Simulation summary

Within r²SCAN molecular dynamics, the recoil ejection of SiF from the surface of pristine Si(100) in the p(2×2) buckled-dimer reconstruction after an uptake of 1.7 F atoms nm⁻² (SiF with 3 Si-Si bonds to the surface given a translational kick straight out along the normal, its Si starting 1.51 Å under the highest atom, in a 1.18 nm² cell at 0 K) (remark: this method missed its lab check on differences between elements' cohesive energies; the threshold for a recoil of one of its atoms alone could be quite different) is found to have a recoil energy threshold of 7.91 eV and a ratio of the threshold recoil energy T$_{th}$ to the fixed-atom removal energy E$_{rem}$ of 1.31.